Computed values

When SnBr₄ (solid) (crystal of discrete molecules packed in P21/c, 4 f.u. in the primitive cell) is calculated with rev-vdW-DF2 (remark: this method missed its lab check on differences between like compounds; probably too high, as the crystal has no thermal expansion or disorder), the ΔS_subl (T = 298 K, P = 1 bar) is 160 J/(mol K).

When a two-atom system of uncharged Ti and Tl in free space (Φ = V/V_C, with V_C the bare-nucleus Coulomb repulsion, lowest electronic state found) is calculated with scalar-relativistic r2SCAN (remark: not checked against measurements; r2SCAN's free Ti atom has a configuration that isn't the lowest in CCSD(T); lacks spin-orbit coupling, which matters here), the Coulomb screening function at an internuclear distance of 1 Å is 0.00705, the Coulomb screening function at an internuclear distance of 1.1 Å is 0.00512, the Coulomb screening function at an internuclear distance of 1.2 Å is 0.00373, the Coulomb screening function at an internuclear distance of 1.3 Å is 0.00273, the Coulomb screening function at an internuclear distance of 1.4 Å is 0.00199 and the Coulomb screening function at an internuclear distance of 1.5 Å is 0.00145.

When a surface Cu atom (bonded to 9 Cu, and to F of the adsorbate; 0.1 Å above the adsorbate-free surface's top heavy atom) beside intact adsorbed AlMe2F on clean Cu(111) (areal coverage of 1.14 per square nanometer) is calculated with r2SCAN ΔSCF on r2SCAN+rVV10 geometries (remark: its lab check passed, but had no case like this), the binding energy E_b of the copper 2p3/2 level with respect to the Fermi energy after calibration to one experimental line is 932.47 eV, the Cu 2p3/2 relative binding energy (substrate line set to zero) is -0.34 eV, the Cu 2p3/2 initial-state shift vs. the substrate line is -0.34 eV and the final-state component of the Cu 2p3/2 CLS (referenced to the substrate line) is 0.00 eV.

We ran HSE06-D3(BJ)//r2SCAN+rVV10 on the reaction Zn* + Al(CH3)3(g) → [1 Al in Zn's place, with 1 CH3 adsorbed]* + Zn(CH3)2(g) at a top Zn atom (originally bonded to 3 O) on clean (10-10)-oriented slab of wurtzite ZnO (1.34 nm² surface cell) (remark: not checked against measurements) and found that its reaction energy for the conversion step is -2.76 eV.

We ran r2SCAN+rVV10 on the band of the bend of NH bonded to two Si (the lower in wavenumber of 2 such; one mode per cell) at the reacting site before the step N-H* + Hf(NEtMe)4 → N-Hf(NEtMe)3* + HNEtMe on β-Si3N4(0001) with 6.0 NH2 and 6.0 NH per nm² (1.5 nm² cell) (remark: such values missed their lab check in r2SCAN+rVV10) and found that its harm. freq. is 777 cm⁻¹.

We ran r2SCAN on a S dopant on a C site neighboring a vanadium dopant on a Si site in 4H-SiC (No. 186) (4H structure, charge state +2, defect slightly distorted from C_3v to Cs) and found that its average distance between the defect S atom and 3 neighboring Si atoms is 2.190 angstrom and its total spin moment m_spin is 1 Bohr magnetons.

When the gas-phase dissociation CuCp(CNMe) → Cu(CNMe) + Cp (CNMe: methyl isocyanide) is calculated with ωB97M-V//ωB97X-D3(BJ) (remark: not checked against measurements), the bond dissociation energy at 0 K is 3.73 eV.

When SiFBrI⁺ formation from gas-phase SiF₂BrI (e⁻ + SiF₂BrI → SiFBrI⁺ + F + 2e⁻) is calculated with ωB97M-V//ωB97X-D3(BJ) (remark: not checked against measurements), the thermochemical threshold E_th(0 K) is 14.22 eV.

When LiAg2Ge (Fm-3m) is calculated with r2SCAN + Boltzmann transport (remark: this method missed its lab check; the phonons aren't converged), the electron mean free path at 295 K, ρλ/ρ_ph is 8.87 nm and the current-weighted electron MFP at 295 K is 9.29 nm.

We ran LDA on monolayer Ga₂Se₃ in the α-In₂Se₃ structure (in a form with sixfold metals and the middle anion moved along a lattice vector, on its own relaxed lattice) (remark: not checked against measurements; the gap closes away from the polar form, so it's sensitive to the k-mesh) and found that its energy relative to the polar phase is 105.20 meV per 5-atom cell.

We ran r2SCAN-D4/SMD//B3LYP-D4 on the aqueous reaction in which the HO₂⁻ anion oxidizes the germanium–silicon bond of the SiGe model cluster GeH₂(SiH₃)-SiH₃ (1 M etchant, +3 explicit H2O, multi-step oxidation) (remark: this method missed its lab check) and found that its Gibbs free energy of the reactant complex relative to the separated reactants at 25 °C is 16.3 kJ mol⁻¹, its relative Gibbs energy of TS1 (Si-O formation, 25 °C, separated reactants taken as zero) is 34.1 kJ mol⁻¹, its ΔG(INT) vs. separated reactants (bond intact, 25 °C) is 10.7 kJ mol⁻¹, its Gibbs energy of the second transition state relative to the separated reactants (Ge-O forms, Ge-Si breaks and O-O breaks, 25 °C) is 14.0 kJ/mol and its ΔG_PC relative to isolated reactants (T = 25 °C) is -412.1 kJ mol⁻¹.

When gaseous ReH2⁺ (quintet, cation of: rhenium dihydride) is calculated with B2GP-PLYP-D3(BJ)//ωB97X-D3(BJ), the E_elec(S=3) − E_elec(S=2) is 0.33 eV.

When one Ta atom on a free-standing octahedral (1T) TiS₂ monolayer missing one S atom from its upper face is calculated with HSE06+rVV10 on r2SCAN+rVV10 geometries (remark: the same calculation in r2SCAN+rVV10 missed its lab check; the atom pulls one of the sheet's from its place), the adsorption energy at the most stable site, relative to the isolated atom (positive = bound) is 6.77 eV, the penetration transition-state energy vs. free atom is -5.14 eV, the energy at the global minimum site vs. adatom on the pristine sheet is -0.64 eV and the energy at the through-sheet saddle point with respect to an adatom on the defect-free sheet is 0.99 eV.

We ran RPBE//rev-vdW-DF2 on the reaction HMe-amd* → Me-amd* + H* on Ni(111) (HMe-amd: N,N'-dimethylacetamidine, Me-amd: N,N'-dimethylacetamidinate) and found that its apparent activation energy relative to the gas-phase reactant is 0.46 eV.

We ran HSE06 on N in an interstitial position in rhombohedral LiNbO₃ (No. 161) (remark: a lower state may be missing; the host's gap is unsure; this method missed its lab check) and found that its (0/2+) thermodynamic transition level above the valence band edge is 2.69 eV, its (0/2+) thermodynamic transition level below the conduction band edge is 2.54 eV, its (−/0) thermodynamic transition level above the valence band edge is 3.34 eV, its (−/0) thermodynamic transition level below the conduction band edge is 1.89 eV, its (3−/−) thermodynamic transition level above the valence band edge is 4.34 eV and its (3−/−) thermodynamic transition level below the conduction band edge is 0.89 eV.

When the gas-phase reaction GaCl3(NH3) → GaCl3 + NH3 is calculated with a collision-limit estimate on CCSD(T)//PBE0-D3(BJ) (remark: not checked against measurements), the log10 k_∞ (s⁻¹), upper bound, 200 °C is 3.1, the log10 k_∞ (s⁻¹), upper bound, 300 °C is 5.5 and the log10 k_∞ (s⁻¹), upper bound, 400 °C is 7.2.